Computed values

monoclinic ZrO2 in P21/c, Cu on Zr's site, net spin 1 μB at charge -2 and 0 μB at charge -3 / HISS (remark: the host also self-traps holes; such values missed their lab check) / photoluminescence linewidth at 0 K for recombination of a valence-band hole with the defect in charge state -3 0.54 eV
elementary step CH3OH* → CH3* + OH* on the Mo(110) surface precovered by acetylacetonate (2.3 per nm²), 1.75 nm² cell, acac: acetylacetonate / harmonic transition-state theory on r²SCAN+rVV10//rev-vdW-DF2 (remark: the same calculation in rev-vdW-DF2 missed its lab check on clean surfaces' barriers; the layer has a lower arrangement that the search missed; the barrier may be too low, as DFT didn't follow the whole path) / log₁₀ of the forward rate constant k_f (s⁻¹) at 200 °C 3.3 / log₁₀ of the forward rate constant k_f (s⁻¹) at 300 °C 5.3 / log₁₀ of the forward rate constant k_f (s⁻¹) at 400 °C 6.6 / decadic logarithm of the reactive sticking coefficient at 300 °C in the absence of blocking by the layer -2.6